Simulation summary

compound & space group & method & remark & mixing enthalpy with respect to Fm-3m TaC and Fm-3m TaO [meV per atom] \\
\hline
Ta2CO & P4/mmm & r2SCAN & doubtful: the cell and its end members may not have kept one structure & -56.51 \\